Calculated properties

- amorphous SiO2 with 1.4 free OH per nm², etch step (*O)3Si(OH) + HF(g) + HF(g) → (*O)3SiF + HF(g) + H2O(g) (HF replacing OH, with a second HF as the proton's relay), at the Si that starts bonded to O at 1.62, O at 1.63, O at 1.65 and O at 1.66 Å, whose 1.62 Å bond breaks, 1.45 nm² cell: transition-state theory on HSE06-D3(BJ)//r2SCAN+rVV10 (remark: r2SCAN+rVV10 missed its lab check on barriers; a higher saddle may lie on the way; one patch of a glass that a learned potential made; one site of one small amorphous model; the surface is metastable, as it has a lower form) log10 of the rate constant in s⁻¹ for passage from the adsorbed state through the TS at 25 °C -5.2, log10 of the rate constant in s⁻¹ for passage from the adsorbed state through the TS at 250 °C 3.0, log10 of the rate constant in s⁻¹ for passage from the adsorbed state through the TS at 600 °C 7.4
- Si0.5Ge0.5(100)-(2×1) surface, each dimer atom capped by one H, etch step (*Ge)2GeF2 + HF(g) + H2O(g) → (*Ge)GeF3 + *GeH + H2O(g) (HF breaking the Ge-Ge back bond, with H2O as the proton's relay; once the site has reacted with 1 HF), 1.22 nm² supercell: transition-state theory on r2SCAN+rVV10 (remark: this method missed its lab check on barriers; one random arrangement of the alloy) lg(k/s⁻¹) at 25 °C, reactant already adsorbed -15.0, lg(k/s⁻¹) at 250 °C, reactant already adsorbed -3.4, lg(k/s⁻¹) at 600 °C, reactant already adsorbed 2.8